Computed values

PBE+D4 run on (010) BiSb3SeTe5 surface (Cm), 4.3 Å thin film finished: theoretical bandgap = 1.25 eV
DFT-PBE run on (110) GaSb surface, 6.6 Å thin film finished: CBM depth below vacuum = 4.46 eV [lab value: electron affinity = 4.06 eV (single crystal, (110) face, photoelectric threshold minus gap)]
HSE06@PBE run on InGaSSe (P3m1), sheet, 4 layers (remark: doubtful) finished: CBM depth below vacuum = 4.58 eV
DFT-PBE run on Ti3Co2NiGeSi2 (Pm) finished: density of states within about 0.4 eV of the Fermi energy = 0.804 states/eV per atom, energy of mixing ΔE_mix (reference states: Ti3Co3GeSi2 and Ti3Ni3GeSi2, both in space group P-6) = 3.992 meV/atom
DFT-PBEsol run on ordered Co2As0.25P0.75 (Pm) finished: P–neighbour distance averaged over the 9 closest atoms = 2.292 angstrom, As–neighbour distance averaged over the 9 closest atoms = 2.371 angstrom
DFT (LDA) run on Mg6SiSn2 (Immm), (001) surface, 7.0 Å film (remark: doubtful: it includes the strain energy of another functional's geometry) finished: surface energy γ = 0.79 J/m^2
PBE+D3(BJ) run on VOCl (Pmmn), sheet, 1 layer finished: mean nearest-neighbour (NN) spacing = 2.082 angstrom, unit-cell edge length a = 3.324 angstrom
DFT-PBEsol run on ordered In0.75Ga0.25N (P-43m) finished: mass per unit volume = 6.785 g cm⁻³, mean nearest-neighbour (NN) spacing = 2.042 angstrom, unit-cell edge length a = 4.864 angstrom, In–neighbour distance averaged over the 4 closest atoms = 2.154 angstrom, Ga–neighbour distance averaged over the 4 closest atoms = 1.974 angstrom